First-principles data

Q: What does HSE06@PBE give for Be3ZnO4 in Pm?
A: The calculated smallest direct gap is 5.704 eV.

Q: What does PBEsol0 give for In2GaAl3P6 in P3m1?
A: The calculated smallest direct gap is 2.578 eV.

Q: What does PBE+D3 give for smithsonite (ZnCO3) in R-3c?
A: The calculated smallest direct gap is 4.630 eV.

Q: What does DFT (PBEsol) give for NiAs-type BaO in P6_3/mmc (-0.8% uniaxial deformation along [1-100])?
A: The calculated smallest direct gap is 2.433 eV.
As measured, unstrained BaO (NaCl type, Fm-3m) has a smallest direct gap of 3.98 eV (single crystal, 2 K, direct gap at X point).